First-principles data

Q: What does scalar-relativistic r2SCAN give for the Al + Si system (two neutral atoms in free space) (lowest electronic state found, spin-unrestricted)?
A: The twice the total spin projection (2S_z) at 0.5 Å is 1, the twice the total spin projection (2S_z) at 0.6 Å is 1, the twice the total spin projection (2S_z) at 0.7 Å is 1, the twice the total spin projection (2S_z) at 0.8 Å is 1, the twice the total spin projection (2S_z) at 0.9 Å is 1 and the twice the total spin projection (2S_z) at 1 Å is 1.

Task: estimate the RPBE on r2SCAN+rVV10 geometries result for a short-circuited MoN(0001)/Ga0.67Sc0.33N(0001)/MoN(0001) capacitor with a wurtzite film and N-terminated electrodes (8 cation planes thick, ordered alloy with zigzag chains of the rarer cation, NiAs-type MoN strained to fit the film, abrupt single-domain model) (remark: the same calculation in HSE06 missed its lab check; an electrode reconstructed).
Answer: Schottky barrier for electrons ΦBn (P away from the contact) 2.63 eV, electron barrier height for polarization directed toward the interface 2.41 eV, φBp at the interface where P points from the electrode into the film 0.53 eV and hole barrier Φh at the interface with positive bound polarization charge 0.75 eV

Q: What does r2SCAN + one-dimensional multiphonon theory with HSE06 coupling give for P_O in monoclinic HfO2 (P2_1/c) (on the O site with 3 Hf neighbours at a mean 2.08 Å, net spin 1 μB at charge 0 and 0 μB at charge -1) (remark: one charge is never the lowest (negative U); the host also self-traps holes; other routes probably dominate; such values missed their lab check badly, and real capture can be far faster)?
A: The direct nonradiative multiphonon hole capture cross section at T = 300 K, initial charge state -1 is 1.5e-22 cm².

Q: What does r2SCAN+rVV10 give for a free-standing (101) film of 6 cation layers cut from rutile (P42/mnm) GeO2 (at -2% biaxial strain, bare) (remark: not checked against measurements)?
A: The mean QTAIM charge of the cations in cation plane 1 from the surface (top and bottom averaged) is 2.48 e, the mean QTAIM charge of the cations in cation plane 2 from the surface (top and bottom averaged) is 2.60 e and the mean QTAIM charge of the cations in cation plane 3 from the surface (top and bottom averaged) is 2.61 e.

Q: What does ωB97M-V//ωB97X-D3(BJ) give for the gas-phase dissociative ionization e⁻ + Si(OMe)3(O2CH) → Si(OMe)2(O2CH)⁺ + OCH3 + 2 e⁻ (remark: not checked against measurements)?
A: The thermochemical reaction threshold ΔE(0 K) is 10.90 eV.

Q: What does ωB97M-V//r2SCAN+rVV10 with a CCSD(T) cluster correction give for the reaction GeH4(g) + Cl* → H* + GeH3Cl(g) (exchange with a surface group; the two bonds swap partners) at a surface Si atom on Si(001)-(2×1):Cl (2.36 nm² cell) (remark: not checked against measurements)?
A: The reactant adsorption energy (negative if bound) is -0.14 eV, the E_rxn (separated products vs. separated reactants) is 0.24 eV, the reaction energy from separated reactants to adsorbed products, before desorption is 0.11 eV and the product desorption energy is 0.13 eV.

Q: What does DFT (r2SCAN) give for oxygen at the coincidence-lattice interface of ruthenium (0001) with the nitrogen-terminated (111) face of TiN (one solute atom per 1.01 nm², matched at 16:13 surface cells, rotated by 13.9°, TiN strained by 0.3% and 0.3%) (remark: this method missed its lab check; an idealized interface, with no sites tried inside the TiN)?
A: The change in ideal work of separation per segregant atom, Rice-Wang thermodynamic model, segregant on the TiN fracture surface (negative if embrittling) is -0.01 eV and the change in interfacial work of separation ΔW_sep per area, solute on the TiN side after fracture is 0.00 J/m2.

Task: estimate the transition-state theory on r2SCAN+rVV10 result for the reaction Si-F + H2O → Si-OH + HF of one molecule with one Si-F bond in FSG dielectric (SiOF) with [F] = 7 at.% (Si36F8O68) (at one 1.58 Å bond picked for a low product, with the attacked Si bonded to 1 F and 3 O, and the leaving F to 1 Si) (remark: not checked against measurements; the glass is a bond-switching model; no tunnelling or back reaction).
Answer: pre-exponential factor including the ZPE term at 900 °C (log10 of the value in s⁻¹) 10.4

Task: estimate the DLPNO-CCSD(T)/CBS//B3LYP-D4 plus ωB97M-V/SMD solvation result for the aqueous-phase scission of the Si-C linkage by NH2O⁻ in the Si(OH)3-CH3 cluster representing an organosilicate low-κ dielectric (3 further explicit waters, etchant at 1 mol/L, associative path) (remark: this method missed its lab check).
Answer: ΔGRC relative to isolated reactants (T = 25 °C) -11.9 kJ/mol, ΔG of TS1 for Si-O bond formation at 25 °C with respect to the separate reactants 27.6 kJ/mol, ΔGIM relative to the sum of the isolated reactants (adduct intermediate, T = 25 °C) 16.7 kJ/mol, Gibbs energy at 25 °C of the second transition state, where the Si–C bond is cleaved and hydrogen is transferred, referenced to infinitely separated reactants 127.0 kJ/mol and G(product complex) − G(separated reactants) at 25 °C -96.5 kJ/mol

Task: estimate the LAK on r2SCAN geometries result for an In atom (bonded to 5 O; to 6 O without the defect; 2.74 Å from the defect) at an O vacancy (charge +2; the missing O was bonded to 3 In and 1 Ga; nearest metals In at 2.0 Å, In at 2.4 Å, In at 2.7 Å, Ga at 2.9 Å and In at 3.2 Å) in amorphous In-Ga-Zn oxide (In:Ga:Zn = 4:2:3) (remark: such values missed their lab check, which had only other elements; a learned potential made the glass).
Answer: ¹¹⁵In C_Q 349 MHz

Task: estimate the DFT (r2SCAN) result for interstitial B at the metastable form of the coincidence interface of IrAl(110) with O-terminated α-quartz SiO2(0001) (one solute atom per 1.27 nm², matched at 10:6 surface cells, rotated by 0°, SiO2 strained by 1.4% and -0.6%) (remark: not checked against measurements; an idealized interface, with no sites tried inside the SiO2; the partner has distorted; the clean interface may be only metastable; the host has moments that may be an artifact; the conductor would break within itself first; the fracture surfaces are metastable; the bare oxygen-rich face may have a lower form).
Answer: surface segregation energy of an interstitial solute from bulk IrAl onto the IrAl fracture surface (< 0 when bound) -5.51 eV

Task: estimate the rev-vdW-DF2//r2SCAN+rVV10 result for the reaction O-TaCl4* + NH3 → O-TaCl3(NH2)* + HCl (co-reactant's ligand exchange; following O-H* + TaCl5 → O-TaCl4* + HCl; the grafted Ta is bonded to one O and one OH of the surface) on hydroxylated (101) surface of α-cristobalite SiO2, 4.9 OH nm⁻², all single silanols (1.63 nm² cell) (remark: not checked against measurements).
Answer: reactant adsorption energy (negative if bound) -1.40 eV, E_rxn (separated products vs. separated reactants) 0.40 eV, E(separated products, best site found) − E(separated reactants) 0.36 eV, reaction energy from separated reactants to adsorbed products, before desorption 0.05 eV and product desorption energy 0.35 eV

Q: What does LAK on r2SCAN geometries give for an In atom (bonded to 5 O and 1 H; to 6 O without the defect; 2.03 Å from the defect) at an O vacancy holding two H (charge 0; as two H on metals; the missing O was bonded to 2 In, 1 Ga and 1 Zn; nearest metals Ga at 2.1 Å, In at 2.2 Å, Zn at 2.3 Å, In at 2.5 Å and Zn at 3.2 Å) in InGaZnO4 in the amorphous phase (remark: such values missed their lab check, which had only other elements; a learned potential made the glass)?
A: The ¹¹⁵In C_Q is 157 MHz.

Q: What does PBEsol on rescaled r2SCAN geometries give for O bound to the Al vacancy in Ru2Al3 intermetallic (I4/mmm) (the lowest of the inequivalent Al sites) (remark: not checked against measurements)?
A: The log10 of the vacancy-to-host-atom ratio at which half of the oxygen is trapped at 100 °C is -17.2, the log10 of the vacancy-to-host-atom ratio at which half of the oxygen is trapped at 400 °C is -9.8 and the log10 of the vacancy-to-host-atom ratio at which half of the oxygen is trapped at 800 °C is -6.4.

Q: What does DFT-PBEsol give for the Ta vacancy at the Si-terminated Ta2Si(211) surface (CuAl2 structure) (top atoms shifted to the lowest form found in the cut's own cell) (remark: not checked against measurements; a lower form of the defect may exist; this form of the face wouldn't be stable in equilibrium)?
A: The effective formation energy (stoichiometric bulk reference, 300 °C) is 1.51 eV.

Task: estimate the LAK + Boltzmann transport with a constant mean free path result for LuCoGa5 intermetallic (P4/mmm) (r2SCAN structure) (remark: not checked against measurements).
Answer: orbital magnetoresistance with the field perpendicular to the current (three-axis average, field × mean free path = 100 T nm) 1.5 %, orbital magnetoresistance with the field perpendicular to the current (three-axis average, field × mean free path = 1000 T nm) 40 %, orbital contribution to the longitudinal magnetoresistance at Bλ = 100 T nm, averaged over x, y and z 0.45 % and orbital contribution to the longitudinal magnetoresistance at Bλ = 1000 T nm, averaged over x, y and z 10 %

Q: What does rev-vdW-DF2 give for SiH3 adsorbed on the Mo(110) surface precovered with 2.9 × 10^14 (CH3)3CN/cm² (1.75 nm² cell) (remark: this method missed its lab check on clean surfaces; an adsorbed state may be short-lived; the clean surface's cell may differ in width)?
A: The weakening of adsorption relative to the clean surface (positive if weaker) is 0.17 eV.

Q: What does r2SCAN+rVV10 give for the reaction O-H* + InMe3 → O-InMe2* + CH4 (first ligand exchange) on hydroxylated (0001) surface of wurtzite-type ZnO, bearing 5.6 bridging OH groups per square nanometre (1.08 nm² cell) (remark: not checked against measurements; the polar slab has an unscreened field)?
A: The reactant adsorption energy (negative if bound) is -1.37 eV, the E_rxn (separated products vs. separated reactants) is -1.98 eV, the E(separated products, best site found) − E(separated reactants) is -2.04 eV, the reaction energy from separated reactants to adsorbed products, before desorption is -2.25 eV and the product desorption energy is 0.27 eV.

Task: estimate the rev-vdW-DF2 result for the band of the rock of CH3 bonded to C (the lower in wavenumber of 2 such; 2 modes per cell) at the reacting site after the step N-H* + Hf(MeCp)2Me(OMe) → N-Hf(MeCp)2(OMe)* + CH4 on β-phase Si3N4 (0001) surface with areal densities of 6.0 NH2/nm² and 6.0 NH/nm² (1.5 nm² cell) (remark: not checked against measurements; the product may have lower forms).
Answer: absolute IR intensity A per cell (E-field perpendicular to the surface) 0.6 km/mol

Q: What does transition-state theory on r2SCAN+rVV10 give for the reaction MoO2Cl2 → MoO2Cl* + Cl* on Ru(0001) surface with a full monolayer of hydrogen adsorbed at fcc sites (1.01 nm² cell, gas at 10 Pa) (remark: this method missed its lab check on sticking probabilities; a lower path may exist; another reaction may be faster)?
A: The Arrhenius activation energy for reaction from the adsorbed state (250 °C) is 0.94 eV, the lg(A/s⁻¹) for the forward reaction of the adsorbed reactant, T = 250 °C is 12.1, the log10 of the surface reaction rate constant relative to the adsorbed state, k in s⁻¹, T = 250 °C is 3.0, the log10 of the backward rate constant (s⁻¹) at 250 °C is 4.8 and the log10 of the one-way (forward) rate per site in s⁻¹ at 250 °C, with no reverse reaction is -5.4.

Task: estimate the PBEsol at r2SCAN's lattice result for a nearest-neighbor V_As–H_i pair in cubic AlAs (charge -2, Cs symmetry).
Answer: length of the shortest H–Al bond at the defect center in a supercell of 64 lattice sites with single-k-point sampling 1.647 Å

Task: estimate the DFT (r2SCAN) result for an O atom (bonded to 1 In and 3 Zn; 3.12 Å from the defect) (the lower in coupling of 2 such) at interstitial H (charge -1; as H on metal; nearest metals Zn at 1.6 Å, In at 2.1 Å, Ga at 2.7 Å, Zn at 2.8 Å and In at 3.2 Å) in a-InGaZnO (In:Ga:Zn = 2:1:1) (remark: such values missed their lab check; a learned potential made the glass; usually not the lowest form at this charge).
Answer: ¹⁷O NMR quadrupolar coupling parameter C_Q -2.61 MHz and quadrupolar asymmetry 0.55

Q: What does transition-state theory on rev-vdW-DF2//r2SCAN+rVV10 give for the reaction [C6H4N3]H* + HfCp(NMe2)3 → [C6H4N3]Hf(C5H5)(NMe2)2* + HNMe2 (HfCp(NMe2)3 = (cyclopentadienyl)tris(dimethylamido)hafnium) at a full inhibitor layer of benzotriazole (bound by benzotriazole → C6H5N3*; 2.0 per nm²) on clean W(110) (1.48 nm² cell, gas at 10 Pa) (remark: not checked against measurements; a spectator ligand has slipped on or left its metal; from a constrained structure, not a true saddle; with estimated vibrations)?
A: The Arrhenius activation energy for reaction from the adsorbed state (250 °C) is 1.08 eV, the log10 of the surface reaction rate constant relative to the adsorbed state, k in s⁻¹, T = 250 °C is -2.2 and the decadic logarithm of the reaction probability per incident molecule at 250 °C is -12.4.

Task: estimate the a collision-limit estimate on r2SCAN-D4//PBE0-D3(BJ) result for the gas-phase reaction Ga(CH2Ph)Cl2 → GaCl2 + CH2Ph (remark: not checked against measurements).
Answer: upper limit of log10 k∞ (k∞ in s⁻¹) at 200 °C -6.5, upper limit of log10 k∞ (k∞ in s⁻¹) at 300 °C -1.9 and upper limit of log10 k∞ (k∞ in s⁻¹) at 400 °C 1.3